r2SCAN run on Ag2F3Na [#59] finished: mean Bader basin volume (Na) = 7.7 Å³, mean Bader basin volume (Ag) = 17.2 Å³, mean Bader basin volume (F) = 13.3 Å³
r2SCAN run on BiSc3(BO3)4 [R32] finished: electrons per atom (filled shells, Bi 6s) = 1.9, band centre from the valence band top (filled shells, Bi 6s) = -8.40 eV, electrons per atom (filled shells, Bi 6p) = 1.2, band centre from the valence band top (filled shells, Bi 6p) = -3.90 eV, electrons per atom (filled shells, Sc 3d) = 1.1, band centre from the valence band top (filled shells, Sc 3d) = -3.30 eV
r²SCAN shifted to the HSE06 gap run on O8Pb2TeU [#14] finished: onset of direct absorption at 1 per μm = 3.76 eV, calculated onset above band gap = 0.27 eV, onset of direct absorption at 10 per μm = 4.48 eV, direct absorption at 589 nm = 0.00 per μm, efficiency of an ideal solar cell 0.5 μm thick by direct absorption = 0.5 %
r²SCAN+rVV10 run on Al2Cl8CuK [#148] finished: mean electron mass = 0.45 electron masses